Calculated properties

| Compound | Space group | Functional | Result |
|---|---|---|---|
| RbNa2AgO2 | Pnnm | MACE-MPA-0 (machine-learned potential) | volume 20.1 Å³/atom |
| Ga2AlP3 | Pmm2 | PET-OMAD-S (machine-learned potential) | formation energy -0.46 eV/atom |